Calculated properties

isolated (110)-oriented GaN slab with 10 cation planes, cut from the F-43m zinc blende structure, hkl for a 4.5 × 4.5 × 4.5 Å cell, 2×2 in-plane cell, +6 H2O per face per 57 Å² by r2SCAN+rVV10 (remark: not checked against measurements) → mean QTAIM charge of surface O with 3 nearest-neighbour cations -1.30 e, average bond length d_avg between surface OH and its 1 coordinating cation 1.85 angstrom, average q_Bader of surface OH bound to 1 cation -0.68 e